compound & symmetry & case & theory & result & experiment \\
\hline
MgAl₃O & P3̄m1 & - & DFT-r2SCAN & formation energy -1.06 eV/atom & - \\
Sb2SiS5 & C2/c & - & r2SCAN+rVV10 & calculated least direct gap 2.32 eV & - \\
Zr₂PON & Pmmn & - & r2SCAN+rVV10 & magnetic moment 0.00 μB/atom & - \\
Tl₂O₃ (thallic oxide) & R3̄ & - & DFT-HSE06 & calculated band gap 0.16 eV & Tl2O3 (Ia-3): band gap 1.4 eV \\
LaMg₂H₇ & P4₁2₁2 & (100) face & DFT-r2SCAN & surface energy 0.61 J/m2 & - \\
AlWN₃ & Cc & - & a learned potential, on a structure that the potential relaxed and DFT didn't & volume by a learned potential, on a structure that it relaxed and DFT didn't 14.21 Å³ per atom; formation energy by a learned potential, on a structure that it relaxed and DFT didn't -0.490 eV per atom; energy above rivals by a learned potential, on a structure that it relaxed and DFT didn't 353 meV per atom & - \\
LiMoAsS & R3m & - & r2SCAN+rVV10 & density 5.44 g/cm³; energy above competing phases 64 meV/atom; cohesive energy 4.27 eV/atom & - \\
InGe & Fm3̄m & - & DFT-r2SCAN & density 6.71 g/cm³; energy above competing phases 211 meV/atom; cohesive energy 2.93 eV/atom; states at Fermi level 0.48 per eV per atom & - \\
Ca2NiP2 & C2/m & no spin & r2SCAN+rVV10 & formation energy -1.04 eV/atom & - \\
Sc3MnC4 & Immm & (112) surface & DFT-r2SCAN & work function 3.41 eV & - \\
MgRu & P1 & - & DFT-r2SCAN & volume 15.9 Å³/atom & - \\
ordered InSb₀.₅As₀.₅ & P4̄m2 & - & r2SCAN+rVV10 & bulk modulus 52 GPa & - \\
Ti₁₅MnC₁₅H & R3̄m & (022̄1) face & DFT-r2SCAN & surface energy 1.79 J/m2 & - \\
NbSiTe & P4/nmm & - & DFT-r2SCAN & volume 21.7 Å³/atom & - \\
Nb₈Fe₇IrSb₈ & F4̄3m & double counting: fixed, bands: r2scan, kelvin: 600 & r2SCAN+DMFT at 600 K with a fixed double counting & magnetic ions' share of the states at the poorer edge of the gap by DMFT, taken as 0 if there is no gap or a wide band sets it 0.00 % & - \\
BiGeS4 & P21212 & - & PET-MAD, harmonic, on a structure that the potential relaxed and DFT didn't & lowest optical phonon at Γ (negative if imaginary) by a learned potential 22 cm⁻¹; highest phonon at Γ without the LO shift by a learned potential 481 cm⁻¹; lowest phonon among the waves that double the cell (negative if imaginary) by a learned potential 8 cm⁻¹; most imaginary phonon (negative, or 0 if there is none) by a learned potential 0 cm⁻¹; top of the phonon spectrum by a learned potential 481 cm⁻¹; mean phonon frequency by a learned potential 197 cm⁻¹ & - \\